DFT-PBEsol run on Ti3HfO8 (C222), neutral Ti interstitial, 36 atoms per supercell finished: largest shift of a host atom = 0.507 Å
DFT (r2SCAN) run on vacancy-ordered double perovskite dicesium tin hexaiodide, neutral Ne interstitial defect, 36 atoms per supercell finished: largest shift of a host atom = 0.040 Å
DFT-PBE run on Y2TaNbO8 (C2), neutral O vacancy (site 4 of 4), 24-atom cell finished: largest shift of a host atom = 0.243 Å
DFT-PBEsol run on willemite-II Si3N4 (I-43d), neutral N interstitial, 28-atom cell finished: largest shift of a host atom = 0.511 Å
DFT-PBEsol run on dipalladium silicide (I4/mmm), neutral Si interstitial, 24-atom simulation cell, +1.5% equibiaxial strain parallel to (001) finished: largest shift of a host atom = 0.059 Å
DFT (r2SCAN) run on Be4TeSe3 (P-43m), neutral Be interstitial, 32-atom cell finished: largest shift of a host atom = 1.167 Å
DFT-PBEsol run on Ba2F2BrCl (P4mm), neutral Cu interstitial defect, 24 atoms per supercell finished: largest shift of a host atom = 0.165 Å
DFT-PBEsol run on AlB2N2P (Imm2), neutral vacant P site, 30 atoms per supercell finished: largest shift of a host atom = 0.463 Å